With HSE06+BSE, we obtain for tetragonal Sr2Li2STeF2 in P4mm a reflectance (589 nm) of 14.92 % and an index of refraction n for 589 nm light of 2.259.